Calculated properties

With DFT-LDA, we obtain for a (110)-oriented rock-salt SrO/BaO superlattice (2 and 2 cation planes in turn, stress-free, space group Pmmn, pseudocubic axes a ≤ b, single domain at 0 K and fixed strain) (remark: not checked against measurements) an out-of-plane ε_r between E = ±1 MV/cm of 32.2, a polarization change ΔP_⊥ under 1 MV/cm applied normal to the layers of 2.76 μC/cm² and a stored energy density ∫E dP from 0 to 1 MV/cm normal to the layers of 1.38 J/cm³.
With DFT-LDA, we obtain for rutile-type TiO2 ((111)-oriented film with 25% of the coherent strain on IrO2, C2/m symmetry, axes of the ideal rutile cell, a ≤ b, monodomain at 0 K and fixed strain) (remark: the same calculation in r2SCAN+rVV10 missed its lab check; undoped rutile TiO2 comes out much too soft) a large-signal out-of-plane permittivity over ±1 MV/cm of 230, an induced polarization along the film normal at E = 1 MV/cm of 20.27 μC/cm² and an energy-storage density W at 1 MV/cm normal to the film of 8.92 J/cm³.
With DFT-LDA, we obtain for defective SrTiO3 in the perovskite structure with 1 O vacancy and 2 Ti-site Er per 4 f.u. (lowest-energy config. found, stress = 0, SG Pm, pseudocubic a ≤ b ≤ c, single domain, 0 K, const. strain) (remark: the same calculation in r2SCAN+rVV10 missed its lab check; omits the quantum motion that keeps real SrTiO3 non-polar) an effective k value along a over ±1 MV/cm of 23.9, a field-induced polarization along a at 1 MV/cm (stiffer sense) of 2.03 μC/cm², an energy storage density (ESD) at 1 MV/cm in the stiffer of the ±a directions of 1.01 J/cm³, a polarization change ΔP along a under 1 MV/cm applied in the dielectrically softer sense of 2.04 μC/cm² and an energy stored per unit volume at 1 MV/cm along a, in the more easily polarised sense of 1.02 J/cm³.
Calculations on a (110) superlattice of perovskite SrTiO3 and CaZrO3 (1 and 1 cation planes in turn, stress-free, space group Ccc2, pseudocubic axes a ≤ b, single domain at 0 K and fixed strain) with r2SCAN+rVV10 with PBEsol's Born charges and ε∞ (remark: this method missed its lab check; the cell is polar, so this may be a frozen ferroelectric's response; omits the quantum motion that keeps real SrTiO3 non-polar) yield an out-of-plane ε_r between E = ±1 MV/cm of 48.4, a polarization change ΔP_⊥ under 1 MV/cm applied normal to the layers of 4.19 μC/cm² and a stored energy density ∫E dP from 0 to 1 MV/cm normal to the layers of 2.09 J/cm³.
Calculations on Ruddlesden-Popper-type Ca3Sn2O7 (stress-free, space group Cmc21, the ideal Ruddlesden-Popper cell's axes a ≤ b, single domain at 0 K and fixed strain) with DFT-LDA (remark: not checked against measurements) yield a large-signal permittivity along c over ±1 MV/cm of 14.4, an induced polarisation along the c axis at 1 MV/cm of 1.19 μC/cm² and an ESD at 1 MV/cm along c of 0.60 J/cm³.
With DFT-LDA, we obtain for Ruddlesden-Popper Sr2ZrO4 ((001) film at +2% biaxial strain, space group P42/ncm, the ideal Ruddlesden-Popper cell's axes a ≤ b, single domain at 0 K and fixed strain) (remark: not checked against measurements) a large-signal out-of-plane permittivity over ±1 MV/cm of 13.4, an induced polarization along the film normal at E = 1 MV/cm of 1.09 μC/cm² and an energy-storage density W at 1 MV/cm normal to the film of 0.55 J/cm³.
Calculations on the perovskite phase of NdGaO3 (monodomain Pnma crystal, T = 0 K, strain clamped at the stress-free state, pseudocubic axes with a ≤ b ≤ c) with r2SCAN+rVV10 with PBEsol's Born charges and ε∞ (remark: not checked against measurements) yield a large-signal permittivity along c over ±1 MV/cm of 20.6, an induced polarisation along the c axis at 1 MV/cm of 1.73 μC/cm² and an ESD at 1 MV/cm along c of 0.87 J/cm³.
With DFT (PBEsol), we obtain for a periodic stack of TiO2 and SiO2 (100) layers sharing one rutile lattice (stress-free stack of alternating 3- and 3-cation-plane slabs, P2/m, ideal rutile coordinate system, evaluated for one domain at 0 K and constant strain) (remark: the same calculation in r2SCAN+rVV10 missed its lab check; undoped rutile TiO2 comes out much too soft) an out-of-plane ε_r between E = ±1 MV/cm of 23.9, a polarization change ΔP_⊥ under 1 MV/cm applied normal to the layers of 2.03 μC/cm² and a stored energy density ∫E dP from 0 to 1 MV/cm normal to the layers of 1.01 J/cm³.
With r2SCAN+rVV10 with PBEsol's Born charges and ε∞, we obtain for perovskite LaLuO3 ((001) film at -3% biaxial strain, space group P21/m, pseudocubic axes a ≤ b, single domain at 0 K and fixed strain) (remark: not checked against measurements) a large-signal out-of-plane permittivity over ±1 MV/cm of 34.9, an induced polarization along the film normal at E = 1 MV/cm of 3.00 μC/cm² and an energy-storage density W at 1 MV/cm normal to the film of 1.51 J/cm³.
Calculations on rutile TiO2 ((100) film strained 50% of the way to the lattice of RuO2, space group Pnn2, the ideal rutile cell's axes, single domain at 0 K and fixed strain) with DFT (PBEsol) (remark: the same calculation in r2SCAN+rVV10 missed its lab check; functionals disagree on how polar it is; the field probably drives it into or near another form; the cell is polar, so this may be a frozen ferroelectric's response; undoped rutile TiO2 comes out much too soft) yield a large-signal out-of-plane permittivity over ±1 MV/cm of 373, an induced polarization along the film normal at E = 1 MV/cm of 32.92 μC/cm² and an energy-storage density W at 1 MV/cm normal to the film of 22.51 J/cm³.
With DFT (PBEsol), we obtain for a periodic stack of TiO2 and SiO2 (001) layers sharing one rutile lattice (3 and 1 cation planes in turn, stress-free, space group Amm2, the ideal rutile cell's axes a ≤ b, single domain at 0 K and fixed strain) (remark: the same calculation in r2SCAN+rVV10 missed its lab check; the cell is polar, so this may be a frozen ferroelectric's response; undoped rutile TiO2 comes out much too soft) an out-of-plane ε_r between E = ±1 MV/cm of 95.9, a polarization change ΔP_⊥ under 1 MV/cm applied normal to the layers of 8.41 μC/cm² and a stored energy density ∫E dP from 0 to 1 MV/cm normal to the layers of 4.04 J/cm³.
With DFT (PBEsol), we obtain for perovskite-type SrTiO3 in which barium replaces 3 of the strontium atoms in 4 formula units (lowest arrangement found, (110) film clamped to the lattice of SrRuO3, space group Pmm2, pseudocubic axes a ≤ b, single domain at 0 K and fixed strain) (remark: the same calculation in r2SCAN+rVV10 missed its lab check; for one orientation of the dopants; the cell is polar, so this may be a frozen ferroelectric's response; omits the quantum motion that keeps real SrTiO3 non-polar) a large-signal out-of-plane permittivity over ±1 MV/cm of 53.3, a polarisation response to a 1 MV/cm field normal to the film, in the less polarisable sense of 3.94 μC/cm² and a volumetric energy storage density (ESD) at 1 MV/cm across the film thickness in the stiffer bias polarity of 1.87 J/cm³.
With DFT (PBEsol), we obtain for perovskite-type SrTiO3 in which hafnium replaces 1 of the titanium atoms in 4 formula units (epitaxial (001) film, +2% misfit strain, single-domain P1 phase, pseudocubic frame with a ≤ b, at 0 K and constant strain) (remark: the same calculation in r2SCAN+rVV10 missed its lab check; for one orientation of the dopants; seems to include a switch that may be irreversible; the cell is polar, so this may be a frozen ferroelectric's response; omits the quantum motion that keeps real SrTiO3 non-polar) a large-signal out-of-plane permittivity over ±1 MV/cm of 162, a polarisation response to a 1 MV/cm field normal to the film, in the less polarisable sense of 5.10 μC/cm² and a volumetric energy storage density (ESD) at 1 MV/cm across the film thickness in the stiffer bias polarity of 2.35 J/cm³.
Calculations on TiO2 (structure type: anatase) ((100) film at +3% biaxial strain, space group Imma, the ideal anatase cell's axes, single domain at 0 K and fixed strain) with DFT-LDA (remark: the same calculation in r2SCAN+rVV10 missed its lab check) yield a large-signal out-of-plane permittivity over ±1 MV/cm of 41.4, an induced polarization along the film normal at E = 1 MV/cm of 3.58 μC/cm² and an energy-storage density W at 1 MV/cm normal to the film of 1.80 J/cm³.
With DFT-LDA, we obtain for rutile TiO2 with 1 Ca for Ti and 2 interstitial H in 16 formula units (lowest arrangement found, stress-free, space group P1, the ideal rutile cell's axes a ≤ b, single domain at 0 K and fixed strain) (remark: the same calculation in r2SCAN+rVV10 missed its lab check; the rutile cell can't hold a distortion that may lower it; undoped rutile TiO2 comes out much too soft) a large-signal permittivity along c over ±1 MV/cm of 139, an induced polarization at 1 MV/cm in the stiffer direction along the c axis of 11.73 μC/cm², a stored energy density at 1 MV/cm along c (stiffer field polarity) of 5.74 J/cm³, a polarization change ΔP from 0 to 1 MV/cm along the softer of the ±c directions of 12.68 μC/cm² and a capacitive energy density at a c-axis field of 1 MV/cm (dielectrically softer polarity) of 6.35 J/cm³.
With DFT-LDA, we obtain for the 8-formula-unit perovskite SrTiO3 cell containing 1 Bi and 1 Li in place of Sr atoms (lowest arrangement found, stress-free, space group Pmm2, pseudocubic axes a ≤ b ≤ c, single domain at 0 K and fixed strain) (remark: the same calculation in r2SCAN+rVV10 missed its lab check; the cell is polar, so this may be a frozen ferroelectric's response; its symmetry isn't settled; omits the quantum motion that keeps real SrTiO3 non-polar) a large-signal ε_r (E ∥ b, ±1 MV/cm) of 115, a P_ind along b at 1 MV/cm of 10.12 μC/cm² and a W_st (1 MV/cm, E ∥ b) of 5.12 J/cm³.
With DFT (PBEsol), we obtain for Ruddlesden-Popper Sr2TiO4 ((001) film at -2% biaxial strain, space group I4/mmm, the ideal Ruddlesden-Popper cell's axes a ≤ b, single domain at 0 K and fixed strain) (remark: the same calculation in r2SCAN+rVV10 missed its lab check) a large-signal out-of-plane permittivity over ±1 MV/cm of 23.2, an induced polarization along the film normal at E = 1 MV/cm of 1.96 μC/cm² and an energy-storage density W at 1 MV/cm normal to the film of 0.98 J/cm³.
Calculations on anatase TiO2 with 2 Sc for Ti and 1 W for Ti in 16 formula units (lowest arrangement found, stress-free, space group P-4m2, the ideal anatase cell's axes a ≤ b, single domain at 0 K and fixed strain) with DFT-LDA (remark: the same calculation in r2SCAN+rVV10 missed its lab check; functionals give different space groups) yield a large-signal ε_r (E ∥ b, ±1 MV/cm) of 58.1, a P_ind along b at 1 MV/cm of 5.06 μC/cm² and a W_st (1 MV/cm, E ∥ b) of 2.37 J/cm³.
With r2SCAN+rVV10 with PBEsol's Born charges and ε∞, we obtain for a superlattice of alternating (110) layers of perovskite SrTiO3 and SrZrO3 (1 and 1 cation planes in turn, stress-free, space group P21, pseudocubic axes a ≤ b, single domain at 0 K and fixed strain) (remark: this method missed its lab check; the cell is polar, so this may be a frozen ferroelectric's response; omits the quantum motion that keeps real SrTiO3 non-polar) an out-of-plane ε_r between E = ±1 MV/cm of 58.2, a polarization change ΔP_⊥ under 1 MV/cm applied normal to the layers of 5.06 μC/cm² and a stored energy density ∫E dP from 0 to 1 MV/cm normal to the layers of 2.53 J/cm³.
With DFT (PBEsol), we obtain for perovskite SrTiO3 ((111) film at -0.5% biaxial strain, space group P1, pseudocubic axes a ≤ b ≤ c, single domain at 0 K and fixed strain) (remark: the same calculation in r2SCAN+rVV10 missed its lab check; functionals disagree on whether it's polar; seems to include a switch that may be irreversible; the cell is polar, so this may be a frozen ferroelectric's response; its symmetry isn't settled; omits the quantum motion that keeps real SrTiO3 non-polar) a large-signal out-of-plane permittivity over ±1 MV/cm of 304, a polarisation response to a 1 MV/cm field normal to the film, in the less polarisable sense of 18.18 μC/cm² and a volumetric energy storage density (ESD) at 1 MV/cm across the film thickness in the stiffer bias polarity of 5.71 J/cm³.
Calculations on a periodic stack of TiO2 and SnO2 (100) layers sharing one rutile lattice (2 and 2 cation planes in turn, stress-free, space group Pc, the ideal rutile cell's axes, single domain at 0 K and fixed strain) with DFT (PBEsol) (remark: the same calculation in r2SCAN+rVV10 missed its lab check; the cell is polar, so this may be a frozen ferroelectric's response; undoped rutile TiO2 comes out much too soft) yield an out-of-plane ε_r between E = ±1 MV/cm of 21.8, a polarization change ΔP_⊥ under 1 MV/cm applied normal to the layers of 1.84 μC/cm² and a stored energy density ∫E dP from 0 to 1 MV/cm normal to the layers of 0.92 J/cm³.
Calculations on perovskite GdScO3 ((001) film at +1% biaxial strain, space group P21/m, pseudocubic axes a ≤ b, single domain at 0 K and fixed strain) with r2SCAN+rVV10 with PBEsol's Born charges and ε∞ (remark: not checked against measurements) yield a large-signal out-of-plane permittivity over ±1 MV/cm of 22.5, an induced polarization along the film normal at E = 1 MV/cm of 1.90 μC/cm² and an energy-storage density W at 1 MV/cm normal to the film of 0.96 J/cm³.
Calculations on the perovskite phase of LaScO3 ((111) film at 0% biaxial strain, space group Pnma, pseudocubic axes a ≤ b ≤ c, single domain at 0 K and fixed strain) with DFT (PBEsol) (remark: not checked against measurements; functionals give different space groups) yield a large-signal out-of-plane permittivity over ±1 MV/cm of 31.4, an induced polarization along the film normal at E = 1 MV/cm of 2.69 μC/cm² and an energy-storage density W at 1 MV/cm normal to the film of 1.35 J/cm³.
Calculations on anatase TiO2:In,Sb (1 In and 1 Sb at Ti sites, 8-formula-unit cell) (space group P1, lowest-energy configuration sampled, fully relaxed at zero pressure, a ≤ b in the parent anatase frame, single domain, strain held fixed, 0 K) with DFT-LDA (remark: the same calculation in r2SCAN+rVV10 missed its lab check; the cell is polar, so this may be a frozen ferroelectric's response) yield a large-signal ε_r (E ∥ b, ±1 MV/cm) of 48.3, an induced dipole moment per unit volume along b at 1 MV/cm (dielectrically stiffer sense) of 4.07 μC/cm², an energy-storage density W at E = 1 MV/cm (E ∥ b, stiffer polarity) of 1.95 J/cm³, an induced polarisation along the b axis at 1 MV/cm (softer polarity) of 4.31 μC/cm² and a dielectric energy density at 1 MV/cm applied in the more easily polarised sense of the b axis of 2.11 J/cm³.